DFT results

| compound | space group | case | method | remark | D(E) averaged from about 0.4 eV below to about 0.4 eV above E_F [states/eV per atom] |
|---|---|---|---|---|---|
| intermetallic YPtCuGa2 | P4/nmm, No. 129 | Zr replacing Y, sublattice concentration 1/6 | r2SCAN+D3(BJ)-ATM+SOC | - | 0.483 |
| Zr2TiC (zirconium titanium carbide) | P-6m2, No. 187 | N replacing C, sublattice concentration 1/8 | r2SCAN+SOC | doubtful: the average over energy may be far from the value at the Fermi level itself, and can even change the other way | 0.779 |
| Ag5Pb2O6 | P-31m | neutral O interstitial, 39-atom cell | optB88-vdW | - | 0.213 |
| Sr2Cu4AlGe3 (strontium copper aluminum germanide) | C222, No. 21 | Pd replacing Cu (site 3 of 3), sublattice concentration 1/12 | r2SCAN meta-GGA | - | 0.399 |